r²SCAN-D4/SMD//B3LYP-D4 run on Si-N cleavage reaction in silicon nitride wet etching by aqueous HF₂⁻ (model cluster Si(NH₂)₂F-NHSiH₃), extra explicit waters: 6, etchant: 1 M, mechanism: associative (remark: this method missed its lab check) finished: ΔG(INT3, adduct) vs. separated reactants at 25 °C = -47.6 kJ/mol, Gibbs energy ΔG of the 2-fold H-transfer transition state TS4 referenced to the separate reactants at 25 °C = -19.5 kJ/mol, ΔG(separated reactants → adduct Int4) at 25 °C = -22.3 kJ/mol, G(TS5, Si–N cleavage) − G(separated reactants) at 25 °C = -4.6 kJ/mol
LC-ωPBE-D3(BJ)/SMD//B3LYP-D4 run on aqueous cleavage of the Si-O bond of SiF3-OAl(OH)3⁻ (a cluster model of a silicate of Al) by water (helped by H3PO4), extra explicit waters: 3, etchant: 1 M, mechanism: associative (remark: this method missed its lab check; includes the metal's uptake of water; the metal may hold too few waters; forms with a further bridge, which can be much lower, were left out) finished: ΔG(INT3, adduct) vs. separated reactants at 25 °C = -6.6 kJ/mol, ΔG(separated reactants → adduct Int4) at 25 °C = -3.1 kJ/mol, Gibbs free energy of the product complex relative to the separated reactants at 25 °C = 0.2 kJ/mol